First-principles data

Calculations on InGaZnO$_{4}$ (indium gallium zinc oxide) in R3m, #160 (+1% biaxial strain in the (10-10) plane) with SOGGA11 yield a calculated band gap of 1.52 eV. Measurements on unstrained InGaZnO4 (R-3m) find a band gap of 3.5 eV (single crystal).
Calculations on W$_{2}$Co$_{3}$Al intermetallic in Cmmm, #65 (-3.6% biaxial strain in the (001) plane) with PBEsol yield a lowest optical-branch frequency at the BZ center (negative for an imaginary mode) of 58.97 1/cm.